Simulation summary

Calculations on the Ni_Cu defect (next to 8 Al and 3 Co) in IrCoCu2Al6 (#156) (25% Ni) with r2SCAN meta-GGA yield a DOS within ~0.4 eV of EF of 0.333 states/eV per atom.
With HISS, we obtain for the (11-20) surface of Ga4BP5 (R3m) (3.7 Å film) an electron affinity χ of 3.62 eV.
With WC, we obtain for the FeAuSb4 (110) surface (#10) (12.5 Å film) (remark: doubtful: it includes the strain energy of another functional's geometry) a γ_surf of 0.66 J/m².
With r²SCAN+D4, we obtain for Br substituting for Se in CdAl2S3Se (P1) (1 in 5) a theoretical max. energy gap near EF of 2.823 eV and a theoretical gap between the highest occupied and lowest unoccupied levels of 0.000 eV.
Calculations on the Bi_Si defect in Li4Ca2MgSi2N6 (#12) (1 in 4) with r2SCAN meta-GGA yield a substitution energy E_sub of 7.82 eV.
With SevenNet-0 (machine-learned potential), we obtain for K2AgVCl6 (P-3m1) a polycrystalline shear modulus in the Voigt-Reuss-Hill approximation of 5.30 GPa, a Hill Young's modulus EH of 14.26 GPa, a stiffness matrix element C11 of 26.03 GPa, a stiffness matrix element C12 of 10.93 GPa, a stiffness matrix element C13 of 8.57 GPa and a stiffness matrix element C33 of 29.73 GPa.
With EAM (force field), we obtain for TaW6 (#148) a polycrystalline shear modulus in the Voigt-Reuss-Hill approximation of 142.6 GPa, a Hill Young's modulus EH of 367.9 GPa, a stiffness matrix element C11 of 484.4 GPa, a stiffness matrix element C12 of 196.4 GPa, a stiffness matrix element C13 of 192.2 GPa and a stiffness matrix element C33 of 494.4 GPa.
With HSE06 hybrid DFT, we obtain for the neutral Ca_Ba defect (site 1 of 5) in Ba5Ca (#38) (36-atom cell, Ca-rich) (remark: doubtful: it includes the strain energy of another functional's geometry) a formation energy of 0.10 eV.